crystal	symmetry	system	method	ionization energy [eV]
ZrGeO4	I41/a	(001) surface	r2SCAN+rVV10	7.85
cubic lead scandium tantalate	Fm-3m, no. 225	(210) facet	DFT-r2SCAN	5.23
Sr2In2SnS7	P21/m, no. 11	(100) facet	r2SCAN+rVV10	5.95
Nb2Pd3Se8	Pbam, no. 55	(110) facet	DFT-r2SCAN	5.43
SrFeIrO6	P312, no. 149	(11-22) facet	DFT-r2SCAN	5.79
Y2CSe	R-3m	(10-14) surface	DFT-r2SCAN	3.78
MgC4N2H4Cl2	Cmmm	(010) surface	DFT-r2SCAN	7.10
MgAs2O6	P-31m	(10-12) surface	DFT-r2SCAN	7.72
GeSiSe3	C2/m, no. 12	(001) facet	r2SCAN+D4	5.20
BeCdSi2As4	I-4, no. 82	(100) facet	DFT-r2SCAN	5.05
SnSiO3	P2/c	(010) surface	r2SCAN+rVV10	6.07
Cu2CdSiSe4	I-42m, no. 121	(001) facet	DFT-r2SCAN	4.96
In2AlN3	Cmc21, no. 36	(100) facet	DFT-PBEsol	5.30
KSnO2	P21/c, no. 14	(001) facet	r2SCAN+rVV10	3.37
zirconium(IV) nitride	Pnma, no. 62	(100) facet	r2SCAN+rVV10	5.71
Ag2CuTaTe4	P-42m, no. 111	(100) facet	DFT-r2SCAN	4.45
ordered CaTe0.25Se0.75	R3m, no. 160	(11-20) facet	r2SCAN+rVV10	5.26
ordered Ga0.5Al0.5P	P-4m2, no. 115	(112) facet	r2SCAN+rVV10	5.78
HgZn2Te3	Imm2, no. 44	(010) facet	r2SCAN+rVV10	5.29
calcium bismuthide	P-3m1, no. 164	(01-11) facet	r2SCAN+rVV10	3.24
Na2Zn2O3	P21/c, no. 14	(10-2) facet	DFT-r2SCAN	3.82
TiSn4O10	P-421m, no. 113	(110) facet	r2SCAN+rVV10	7.83
bismuth scandate	C2/c, no. 15	(111) facet	r2SCAN+rVV10	5.51
BaAu2SiS4	I222	(010) surface	DFT-r2SCAN	5.91
Cu2MgIn2S5	C2221	(101) surface	r2SCAN+rVV10	5.28
CaMg2Bi2	P-3m1, no. 164	(10-11) facet	DFT-r2SCAN	3.95
InSiSe3	R-3, no. 148	(0001) facet	r2SCAN+rVV10	6.17
β-silicon nitride	-	(11-20) facet	r2SCAN+rVV10	5.24
AlGeTe3	P-31m, no. 162	(0001) facet	r2SCAN+rVV10	5.56
ordered PbSe0.5S0.5	R-3m, no. 166	(10-14) facet	r2SCAN+rVV10	4.52
AuSeO3	P-1	(010) surface	r2SCAN+rVV10	6.23
La2MgMnO6	R-3, no. 148	(10-14) facet	r2SCAN+U	6.23